- uncovered (0001) face of ruthenium, surface Ru atom (bonded to 9 Ru, and to N and C of the adsorbate; 0.1 Å below the adsorbate-free surface's top heavy atom; one of 2 alike) beside intact adsorbed 1,3-dimethylimidazol-2-ylidene, surface coverage 0.99 nm⁻²: r2SCAN on r2SCAN+rVV10 geometries Bader charge of Ru (ground state) 0.18 e, Bader charge of Ru (with the core hole, counting its charge) -0.13 e
- single Ru interstitial in borosilicate glass containing four B per 15 Si atoms, charge: 0, configurational average over supercells: r²SCAN (remark: the glass is a bond-switching model) Bader charge of Ru (at the transition state of migration) 0.15 e, net spin moment (at the transition state of migration) 2 μB, distance from Ru to its nearest atom (at the transition state of migration) 2.28 Å, strain energy of the glass (at the transition state of migration) 1.13 eV
- Pt in Fm-3m, cleavage along a (111) plane doped with Ru at Pt sites, 3.72 Ru atoms/nm² (1 per 4 primitive surface cells), charge-neutral supercell, cleaved between atomic layers 2.27 Å apart, Ru on the relaxed cleavage surface: r²SCAN (remark: a lower, probably false magnetic state was set aside) Bader charge of Ru 0.44 e, shortest Ru-Pt distance 2.65 Å, height of Ru above the outermost host atom -0.17 Å
- clean RuAl(110) surface, surface Ru atom (bonded to 6 Al and 4 Ru, and to Al of the adsorbate; level with the adsorbate-free surface's top heavy atom) beside reacted AlMe2(OiPr) (split into C4H10AlO (on Al and Ru) and CH3 (on Ru)), surface coverage 1.00 nm⁻²: r2SCAN on r2SCAN+rVV10 geometries (remark: other products may be lower) Bader charge of Ru (ground state) -2.21 e, Bader charge of Ru (with the core hole, counting its charge) -1.98 e
- excess Ru atom in non-crystalline AlN, charge state +4, ground-state site in each structural model, averaged over models: r²SCAN (remark: a learned potential made the glass) Bader charge of Ru 1.17 e, net spin moment 1.3 μB
- bare α-Al2O3(0001), Ru atom (bonded to 10 C, and to Al of the surface) of intact adsorbed Ru(EtCp)2, coverage 0.73 per nm²: r2SCAN on r2SCAN+rVV10 geometries Bader charge of Ru (ground state) 0.38 e, Bader charge of Ru (with the core hole, counting its charge) 0.20 e, adsorbate's gain of Bader electrons with the core hole (which overstates the charge transfer) 0.12
- HfB2 in P6/mmm, Ru hopping between interstitial positions: r²SCAN Bader charge of Ru (at the transition state) -0.73 e, magnetic moment of Ru (at the transition state) 0.0 μB, relaxation volume (at the transition state) 26.2 Å³, shortest Ru-B distance (at the transition state) 1.99 Å, shortest Ru-Hf distance (at the transition state) 2.10 Å
- excess Ru atom in non-crystalline Y2Si2O7, charge state +2, ground-state site in each structural model, averaged over models: r²SCAN (remark: a learned potential made the glass) Bader charge of Ru 1.11 e, net spin moment 2 μB